Computed values

r²SCAN run on yttrium platinum silicide YPt₂Si₂ (P4/nmm) finished: E_form = -1.17 eV atom⁻¹
r2SCAN+rVV10 run on C₁₈H₂₈N₂Si₂ (P1̄) finished: E_form = -0.12 eV atom⁻¹